Simulation summary

- ruthenium nickel platinum oxide (Ru$_2$NiPtO$_8$) (Immm): DFT-PBEsol volume per atom 10.2 Å³/atom
- TaMo (Imma): DFT-PBEsol volume per atom 16.4 Å³/atom